With PBEsol, we obtain for MnMoAl (P4/nmm) (remark: without LO-TO splitting) a highest Γ-point phonon frequency of 355 cm^-1.
With HSE06, we obtain for monoclinic Fr₂Rb₂CuAg₃Te₄ (Cm) a max. Γ phonon freq. (computed cell) of 152.4 cm^-1 and a ΔH_mix relative to FrRbAg₂Te₂ (P3̄m1) and FrRbCu₂Te₂ (P3̄m1) of 7.656 meV atom⁻¹.